Calculated properties

Crystal  System  Theory  Remark  ²⁷Al isotropic hyperfine coupling constant [MHz]  ²⁷Al dipolar hyperfine coupling b (A_∥ = a_iso + 2b) [MHz]
theta-aluminum oxide  defect pair of an oxygen vacancy and an oxygen vacancy (V_O–V_O), charge +1, spin 1/2, on the O site with 3 Al at a mean 1.83 Å and the O site with 3 Al at a mean 1.79 Å, about C1 symmetry, nucleus: Al with 2 O at 1.78 to 1.81 Å, with the most spin  DFT-HSE06  this charge is never the stable one; the isotropic part lacks core polarization  -9.55  27.3
aluminum nitride  aluminum-site platinum (Pt_Al), charge +1, spin 1, about C3v symmetry, nucleus: Al with 4 N at 1.88 to 1.94 Å, 3.22 Å from the atom with the most spin, mean of 3 alike  r²SCAN on HSE06 geometries  the isotropic part lacks core polarization  4.55  0.58